Calculated properties

According to r2SCAN-L, monoclinic SrW2O6 (C2/m) has a median energy of optical excitations of 5.836 eV.

According to DFT-r2SCAN, Bi2PbO5 (Cmc21) (on the lattice of Bi2GeO5) has a median energy of optical excitations of 6.240 eV.

According to HLE17, tetragonal NaGaTe2 (P-4m2) (-0.5% biaxial strain in the (001) plane) has a median energy of optical excitations of 4.824 eV.

At the DFT-r2SCAN level, rhombohedral MgGa2GeO6 (R-3) shows a median energy of optical excitations of 11.09 eV.

According to DFT-r2SCAN, tetragonal CsSrBi (P4/nmm) (at 2 GPa) has a median energy of optical excitations of 3.698 eV.

At the DFT-r2SCAN level, hexagonal CaH2 (started as Cmcm) shows a median energy of optical excitations of 5.768 eV and a ΔE (vs. P63/mmc phase) of 0.00 meV/atom.

At the DFT-r2SCAN level, tetragonal SrSnO3 (P4/mbm) (on the lattice of CaSnO3) shows a median energy of optical excitations of 10.31 eV.

At the G0W0+BSE level, CaBi2GeO6 (R3) shows a median energy of optical excitations of 6.155 eV.

At the rev-vdW-DF2 level, hexagonal RbAs4N3O6 (P6/mmm) shows a median energy of optical excitations of 6.847 eV and a hole eff. mass (directional harmonic avg.) of 2.478 m_e.

According to DFT-r2SCAN, trigonal LaBiAl2O6 (P-3m1) (on the lattice of LaYAl2O6) has a median energy of optical excitations of 8.784 eV.

According to TASK, orthorhombic ordered Sc0.25Al0.75N (Amm2) (Amm2 order) has a median energy of optical excitations of 8.944 eV.

According to evGW0@PBEsol, YSc3BN5 (Imm2) has a median energy of optical excitations of 4.114 eV.

According to DFT-PBEsol, Ca2CuInO3S (P4/nmm) (on the lattice of Sr2CuInO3S) has a median energy of optical excitations of 4.662 eV.

At the DFT-PBEsol level, cubic Cs2AgSbF6 (Fm-3m) shows a median energy of optical excitations of 8.402 eV.

According to DFT-PBEsol, CaZrO3 (Amm2) (on the lattice of PbZrO3) has a median energy of optical excitations of 7.425 eV.

At the DFT-r2SCAN level, diamond cubic Si (Fd-3m) shows a median energy of optical excitations of 4.163 eV and a ΔE (vs. P43212 phase) of -207.6 meV/atom.